First-principles data

ordered MgS0.25Se0.75 [#160] was studied in r2SCAN0+SOC, where its computed band gap equals 4.57 eV.
Au3Si [I4/mcm] was studied in HSE06, where its computed band gap equals 0.00 eV.